Simulation summary

Crystal & System & Functional & Remark & ⁷¹Ga quadrupolar coupling constant C_Q [MHz] \\
\hline
amorphous InGaZnO4 & Ga atom (bonded to 4 O; 3.41 Å from the defect) at an O vacancy holding two H (charge 0; as two H on metals; the missing O was bonded to 2 Ga and 1 Zn; nearest metals Ga at 1.7 Å, Ga at 1.9 Å, Zn at 2.0 Å, Zn at 3.8 Å and In at 3.9 Å) & HSE06 on r2SCAN geometries & such values missed their lab check; a learned potential made the glass & 12.9 \\